DFT results

crystal; theory; remark; result
orthorhombic TlF(100)/orthorhombic Rh2O3(100) stack; r2SCAN+rVV10; -; "work of separation 1.21 J/m²; shortest distance across 2.07 Å; interface dipole -1.40 eV"
amorphous Al2O3 with a HfTi overlayer; r2SCAN; a learned potential made the glass; "work function of the parted electrode 3.528 eV; unrelaxed work of separation 4.094 J/m²"
tetragonal TaTe4(100)/monoclinic V2O5(001) Schottky contact; r2SCAN+rVV10 with HSE06 band edges; this method failed a lab check: a barrier's change between two metals on one substrate; "electron barrier 0.38 eV; hole barrier 2.45 eV"
amorphous La0.8Be0.2O1.02N0.25 on monolayer WS2; r2SCAN; "a learned potential made the glass; this method failed its lab check"; "insulator density 5.732 g/cm³; insulator's optical permittivity 4.541"
2D heterostructure Mo0.75W0.25S2/WSe2; r2SCAN+rVV10; -; "binding energy 17.69 meV/Å²; spacing 3.487 Å; interface dipole 0.048 eV"
P63mc ZnS(10-10) [4H polytype] on P63/mmc LaSeF(0001); r2SCAN+rVV10 with HSE06 band edges; -; "valence offset (film less substrate) -1.67 eV; conduction offset (film less substrate) -0.68 eV"
cubic CdS(100) deposited on tetragonal AlGaAs2(001) [zincblende (100)], lattice match 4; r2SCAN+rVV10 with HSE06 band edges; not checked against measurements; "valence offset (film less substrate) -1.11 eV; conduction offset (film less substrate) -0.75 eV"
tetragonal Zr2Ni(101)/orthorhombic YF3(010) Schottky contact; r2SCAN+rVV10 with HSE06 band edges; this method failed a lab check: a barrier's change between two metals on one substrate; "electron barrier 2.60 eV; hole barrier 7.72 eV"
F-43m ScAuSn(110) on Fd-3m La2Hf2O7(110); r2SCAN+rVV10; -; "work of separation 0.94 J/m²; shortest distance across 1.96 Å; interface dipole 1.35 eV"
TiAl(101) on Sb2O3(100) (valentinite structure); r2SCAN+rVV10; this method failed its lab check; "work of separation 0.81 J/m²; work of adhesion (at most twice the metal's surface energy) 0.81 J/m²; contact angle 127 degrees"
amorphous Ga0.6Be0.4O0.79N0.34 deposited on GaN; r2SCAN; a learned potential made the glass; "insulator density 4.182 g/cm³; insulator's optical permittivity 3.559"
Fm-3m PbS(100) on Pbam PbZrO3(001); r2SCAN+rVV10 with HSE06 band edges; -; valence offset (film less substrate) 1.73 eV
amorphous B0.9Al0.1O1.5 deposited on 4H-SiC; r2SCAN with hybrid band edges; "a learned potential made the glass; this method failed a lab check: barrier for electrons"; electron barrier 3.363 eV
Pt(001) on MgWO4(−111) (wolframite structure); r2SCAN+rVV10 with HSE06 band edges; -; electron barrier 1.58 eV
cubic SiC2N4(100) (distorted by relaxation)/body-centered cubic Nb(100) stack; r2SCAN+rVV10; this method missed its lab check; electronic permittivity of the film's bulk crystal along the normal 2.49
orthorhombic ScSi(001)/hexagonal WN(0001) stack; r2SCAN+rVV10; -; "work of separation 4.42 J/m²; shortest distance across 2.52 Å; contact potential -1.77 eV"